| Compound | Case | Method | Remark | Total number of gauche linkages in the tails [per cell] | Average number of molecule–surface bonds [per molecule] | Si–O adsorption bond length (Si of the molecule, O of the surface) [Å] | Mean d(O_mol–Hf_surf) [Å] |
|---|---|---|---|---|---|---|---|
| hydroxylated m-HfO2(-111), 2.3 terminal OH nm⁻² and 2.3 bridging OH nm⁻² | ordered monolayer of the silanetriol C10H7F17O3Si (O-H* + R-Si(OH)3 → O-Si(OH)2R* + H2O, R = 1H,1H,2H,2H-perfluorodecyl), Γ = 2.29 molecules nm⁻², 1/cell | rev-vdW-DF2 | the silanes aren't cross-linked; protons moved, so the layer isn't quite the equation's product; includes a rearrangement of the surface | 0 | 3 | 1.66 | 2.36 |